Simulation summary

A neutral vacant oxygen site (Va<sub>O</sub>) (4-fold site) in trigonal CsVS<sub>2</sub>O<sub>8</sub> in P-3, No. 147 (36-atom simulation cell) was studied in HISS, where its calculated occupied-unoccupied gap equals 4.563 eV, its M<sub>tot</sub> per cell equals 6 μB and its largest single-site spin moment (m<sub>max</sub>) equals 1.658 μB.
Within HSE12s, the (100) surface of Cs2MoOCl5 in I4mm (7.2 Å film) is found to have a largest single-site spin moment (m<sub>max</sub>) of 0.505 μB.
Mg-site Ag in tetragonal B2 Mg2 Rh5 Zn1 in P4/mbm, No. 127 (1-in-8 replacement) was studied in HISS, where its mean density of states in a window of roughly ±0.4 eV centred on E<sub>F</sub> equals 0.238 states/eV per atom.
TaMoReSe6 in Cm was studied in BEEF-vdW, where its ΔE<sub>f</sub> equals -0.60 eV per atom.
A neutral Se vacancy (site 2 of 2) in Pb4Se3Te in I4/mmm (32-atom cell, from the pure elements) was studied in PET-MAD-S 1.6 (machine-learned potential), where its formation enthalpy equals 2.90 eV.
Within HSE06, TbIr2Ge2 (terbium iridium germanide) in P4/nmm, tetragonal is found to have a magnetic moment of 1.24 μB/atom.
Within vdW-DF-C09, platinum substituting for silver (PtAg) (site 1 of 3) in orthorhombic Sc<sub>6</sub>IrAg<sub>5</sub> in Immm, No. 71 (1/10 substitution) is found to have a mean density of states in a window of roughly ±0.4 eV centred on E<sub>F</sub> of 0.792 states/eV per atom.
Pt2AuCu5 in I4/mmm was studied in TASK, where its mean density of states in a window of roughly ±0.4 eV centred on E<sub>F</sub> equals 0.342 states/eV per atom.
Zr4AuIn3 in P4/mmm was studied in MS-PBEl, where its mean density of states in a window of roughly ±0.4 eV centred on E<sub>F</sub> equals 0.648 states/eV per atom.
Within PBEsol, a neutral vacant copper site (VCu) in tetragonal Rh<sub>3</sub>CuAl<sub>2</sub> in P4/mmm, No. 123 (24-atom simulation cell) is found to have a mean density of states in a window of roughly ±0.4 eV centred on E<sub>F</sub> of 0.669 states/eV per atom.
Within PBEsol, a neutral vacant sulfur site (VS) in γ-CaSO<sub>4</sub> in P6<sub>4</sub>22, No. 181 (54-atom cell, chemical potentials of the pure elements) is found to have a formation enthalpy of 9.53 eV.
Ge2TeSSe2 in P21 was studied in rev-vdW-DF2, where its ΔE<sub>f</sub> equals -0.18 eV per atom.